Crystal & Symmetry & System & Theory & Remark & Electron affinity [eV] \\
\hline
(110)-oriented InFrO2 surface & #122 & 20.2 Å thick film & vdW-DF-cx & doubtful: the cell may not be fully relaxed & 3.12 \\